amorphous La0.8Zn0.2O1.4 on GaN; r2SCAN with hybrid band edges (remark: a learned potential made the glass; this method failed a lab check: barrier for electrons); conduction band discontinuity (La0.8Zn0.2O1.4 relative to GaN) 1.428 eV
PtS(100) [P4_2/mmc] covered by MoTe2(001) [P2_1/m]; r2SCAN+rVV10 with HSE06 band edges (remark: this method failed a lab check: a barrier's change between two metals on one substrate); barrier height ΦBn 1.32 eV; barrier height ΦBp 0.24 eV
Ni2Si on diamond(001); r2SCAN with HSE06 band edges (remark: this method failed its lab check); barrier height ΦBn 4.59 eV; barrier height ΦBp 0.71 eV
RuSi(100) [P2_13] covered by LaMg3(100) [Fm-3m]; r2SCAN+rVV10 with HSE06 band edges (remark: this method failed a lab check: a barrier's change between two metals on one substrate); barrier height ΦBn 0.43 eV; barrier height ΦBp 0.26 eV
Ca(111) deposited on Ga2O3(100) (β-gallia type); r2SCAN+rVV10 with HSE06 band edges; barrier height ΦBn -0.34 eV
MoSe2(0001) [P6_3/mmc] covered by ZrTe(11-20) [P-6m2]; r2SCAN+rVV10 with HSE06 band edges (remark: this method failed a lab check: a barrier's change between two metals on one substrate); barrier height ΦBn 0.37 eV; barrier height ΦBp 1.03 eV
CuAlTe2(001) [I-42d] covered by Mo(100) [Im-3m]; r2SCAN+rVV10 with HSE06 band edges (remark: this method failed a lab check: a barrier's change between two metals on one substrate); barrier height ΦBn 1.79 eV; barrier height ΦBp 0.32 eV
Mg2Er/AlGaN2(10-10); r2SCAN with HSE06 band edges (remark: this method failed its lab check; 4f levels left out); barrier height ΦBn 1.24 eV; barrier height ΦBp 2.95 eV
Si3Ge with an a-La0.6Hf0.4O1.7 overlayer; r2SCAN with hybrid band edges (remark: a learned potential made the glass; this method failed its lab check); conduction band discontinuity (La0.6Hf0.4O1.7 relative to Si3Ge) 2.049 eV; valence band discontinuity (barrier for holes) 2.704 eV
CoAl on diamond(001); r2SCAN with HSE06 band edges (remark: this method failed its lab check); barrier height ΦBn 4.14 eV; barrier height ΦBp 1.15 eV
InGaP2(112) [P-4m2] [zincblende (110)] covered by Al(110) [Fm-3m]; r2SCAN+rVV10 with HSE06 band edges (remark: this method failed a lab check: a barrier's change between two metals on one substrate); barrier height ΦBn 1.04 eV; barrier height ΦBp 0.74 eV
PtSi/Si(110), with segregated B; r2SCAN with HSE06 band edges (remark: this method failed its lab check); barrier height ΦBn 0.89 eV; barrier height ΦBp 0.23 eV
Nb/Ge(001); r2SCAN with HSE06 band edges; barrier height ΦBn 0.49 eV; barrier height ΦBp 0.16 eV
HfO2(010) [Pbca] covered by Ti5Si3(10-10) [P6_3/mcm]; r2SCAN+rVV10 with HSE06 band edges (remark: this method failed a lab check: a barrier's change between two metals on one substrate); barrier height ΦBn 0.94 eV; barrier height ΦBp 5.07 eV
TaCr2/GaN(0001); r2SCAN with HSE06 band edges (remark: this method failed its lab check); barrier height ΦBn 0.19 eV; barrier height ΦBp 2.96 eV
PtGa2/GaN(0001); r2SCAN with HSE06 band edges (remark: this method failed its lab check); barrier height ΦBn 0.89 eV; barrier height ΦBp 2.27 eV
TaC/Si(110); r2SCAN with HSE06 band edges (remark: this method failed its lab check); barrier height ΦBn 0.43 eV; barrier height ΦBp 0.69 eV
Ni2Ge/α-Ga2O3(11-20); r2SCAN with HSE06 band edges (remark: this method failed its lab check); barrier height ΦBn 1.68 eV; barrier height ΦBp 2.95 eV
CrB on AlN(0001); r2SCAN with HSE06 band edges (remark: this method failed its lab check); barrier height ΦBn 2.65 eV; barrier height ΦBp 2.96 eV
Re on Ga2AsSb(001); r2SCAN with HSE06 band edges (remark: this method failed a lab check: a barrier's change between two contacts on one III–V crystal; this method failed a lab check: a barrier's change between two nitrides or other such compounds on Si or Ge); barrier height ΦBn 0.13 eV; barrier height ΦBp 0.28 eV
Ba2MgWO6(111) [Fm-3m] covered by MoO2(100) [P2_1/c]; r2SCAN+rVV10 with HSE06 band edges (remark: this method failed a lab check: a barrier's change between two metals on one substrate); barrier height ΦBn 1.93 eV; barrier height ΦBp 2.36 eV
CuAl2 on CdZnTe2(001); r2SCAN with HSE06 band edges (remark: this method failed its lab check); barrier height ΦBn 0.22 eV; barrier height ΦBp 1.25 eV
FeGe/ZnO(000-1); r2SCAN with HSE06 band edges (remark: this method failed its lab check); barrier height ΦBn -0.50 eV; barrier height ΦBp 3.00 eV
HfO2(10-1) [P2_1/c] covered by NiSi2(111) [Fm-3m]; r2SCAN+rVV10 with HSE06 band edges (remark: this method failed a lab check: a barrier's change between two metals on one substrate); barrier height ΦBn 1.98 eV; barrier height ΦBp 3.68 eV
IrO2(110)–1L-ZrSe2 interface; r2SCAN+rVV10 with HSE06 band edges (remark: this method failed a lab check: a barrier's change between two contacts, against spectra); barrier height ΦBn 0.674 eV; barrier height ΦBp 0.368 eV
SrIn2P2(0001) [P6_3/mmc] covered by Ru7B3(0001) [P6_3mc]; r2SCAN+rVV10 with HSE06 band edges (remark: this method failed a lab check: a barrier's change between two metals on one substrate); barrier height ΦBn 0.64 eV; barrier height ΦBp 0.36 eV
Ca on diamond(111); r2SCAN with HSE06 band edges (remark: this method failed its lab check); barrier height ΦBn 4.00 eV; barrier height ΦBp 1.30 eV
RuAl/AlP(001); r2SCAN with HSE06 band edges (remark: this method failed a lab check: a barrier's change between two contacts on one III–V crystal; this method failed a lab check: a barrier's change between two nitrides or other such compounds on Si or Ge); barrier height ΦBn 0.93 eV; barrier height ΦBp 1.33 eV
Al in place of Si at the interface of C49-TiSi2(021) on Si(110), 1.19×10¹⁴ per cm²; r²SCAN (remark: an idealized interface; this method failed its lab check); electron barrier height 0.52 eV; p-type Schottky barrier height 0.26 eV
Ga in place of Si at the interface of TiSi(101) on Si(001), 1.69×10¹⁴ per cm²; r²SCAN (remark: a nearly equal site gives another shift; an idealized interface; this method failed its lab check); electron barrier height 0.41 eV; p-type Schottky barrier height 0.37 eV
RhTe2/Si(111); r2SCAN with HSE06 band edges (remark: this method failed its lab check); barrier height ΦBn 0.46 eV; barrier height ΦBp 0.66 eV
CaAu5/Si(111); r2SCAN with HSE06 band edges (remark: this method failed its lab check); barrier height ΦBn 0.68 eV; barrier height ΦBp 0.44 eV